Computed values

Task: estimate the r2SCAN result for tetragonal RuNi₂W (P4/mmm, no. 123).
Answer: C_abs/V of a small sphere in water (400–700 nm) 8.1 μm²/μm³ and C_abs/V of a small sphere in water (700–1350 nm) 2.4 μm²/μm³

Q: What does r2SCAN give for rhombohedral Pt₃RhSr₂ (R-3m, no. 166)?
A: The C_abs/V of a small sphere in water (400–700 nm) is 21 μm²/μm³ and the C_abs/V of a small sphere in water (700–1350 nm) is 4.3 μm²/μm³.

Task: estimate the r2SCAN result for orthorhombic RhSc₃Y (Pmmn, no. 59).
Answer: C_abs/V of a small sphere in water (400–700 nm) 18 μm²/μm³ and C_abs/V of a small sphere in water (700–1350 nm) 6.4 μm²/μm³

Q: What does r2SCAN give for tetragonal Pt₃RuLa₂Si₄ (P-4m2, no. 115)?
A: The C_abs/V of a small sphere in water (400–700 nm) is 16 μm²/μm³ and the C_abs/V of a small sphere in water (700–1350 nm) is 6.2 μm²/μm³.

Q: What does r2SCAN give for tetragonal AgMgSrGe₂ (I-4m2, no. 119)?
A: The C_abs/V of a small sphere in water (400–700 nm) is 14 μm²/μm³ and the C_abs/V of a small sphere in water (700–1350 nm) is 9.9 μm²/μm³.

Q: What does r2SCAN give for Ca3Ge2Si2 (Immm)?
A: The C_abs/V of a small sphere in water (400–700 nm) is 10 μm²/μm³ and the C_abs/V of a small sphere in water (700–1350 nm) is 13 μm²/μm³.

Task: estimate the r²SCAN+rVV10 result for monoclinic AgCa₂Sb₂ (C2/m, no. 12).
Answer: C_abs/V of a small sphere in water (400–700 nm) 15 μm²/μm³ and C_abs/V of a small sphere in water (700–1350 nm) 4.3 μm²/μm³

Task: estimate the r²SCAN+rVV10 result for orthorhombic SnHgSe (Cmme, no. 67).
Answer: C_abs/V of a small sphere in water (400–700 nm) 8.8 μm²/μm³ and C_abs/V of a small sphere in water (700–1350 nm) 3.7 μm²/μm³